First-principles data

InGaZnO4 with an amorphous structure, Ga atom (bonded to 4 O; 3.63 Å from the defect) at an O vacancy (charge 0; the missing O was bonded to 1 Ga and 3 Zn; nearest metals Ga at 1.5 Å, Zn at 1.5 Å, Zn at 2.6 Å, Zn at 2.7 Å and Ga at 3.6 Å)
functional: LAK on r²SCAN geometries
remark: such values missed their lab check; a learned potential made the glass
⁷¹Ga quadrupolar coupling constant C_Q: -23.7 MHz

α-quartz SiO2 (space group #154), C_O, charge -1, spin 1/2, about C1 symmetry, nucleus: O with 2 Si at 1.59 to 1.65 Å, 2.82 Å from the atom with the most spin
functional: hybrid DFT (HSE06)
¹⁷O Fermi contact term: -15.6 MHz
¹⁷O dipolar hyperfine coupling T (A∥ = a_iso + 2T): -3.49 MHz
CQ(¹⁷O): -5.04 MHz
quadrupolar asymmetry parameter ηQ: 0.29
atomic spin population (Voronoi partitioning): 0.023 electrons
site-projected net spin of s character (PAW sphere): 0.002 electrons

monoclinic HfO2 (space group #14), F_O-S_O complex, charge +1, on the O site with 3 Hf at 2.04 to 2.14 Å
functional: DFT (r2SCAN)
remark: such values missed their lab check
initial-state O 1s BE shift vs. pristine bulk (one atom, 2.4 Å from defect center): 0.30 eV
initial-state O 1s BE shift vs. pristine bulk (one atom, 2.6 Å from defect center): 0.19 eV
initial-state O 1s BE shift vs. pristine bulk (one atom, 2.8 Å from defect center): 0.14 eV
initial-state O 1s BE shift vs. pristine bulk (one atom, 2.9 Å from defect center): 0.51 eV
initial-state O 1s BE shift vs. pristine bulk (one atom, 3.3 Å from defect center): 0.27 eV
initial-state O 1s BE shift vs. pristine bulk (one atom, 3.5 Å from defect center): 0.35 eV

tungsten impurity at the (11-24)[1-100] symmetric tilt boundary in hexagonal close-packed ruthenium, one solute atom per 0.65 nm²
functional: DFT (r2SCAN)
remark: this method missed its lab check
energy change on moving the solute from a substitutional site in bulk Ru to the most stable segregation site: -0.10 eV

Si(100)-(2×1), with one OH and one H on each dimer, and every OH on the same side of the row, O atom (bonded to 2 Si of the surface) of reacted N2O (split into N2 (with no bond to the surface) and O (on Si)), coverage 0.85 per nm²
functional: r²SCAN on r²SCAN+rVV10 geometries
remark: other products may be lower
O Bader charge (ground state): -1.63 e
Bader atomic charge q(O) in the core-hole final state, hole charge counted: -0.95 e
change in adsorbate Bader electron population from the ground state to the core-hole state (overestimates electron transfer): 0.31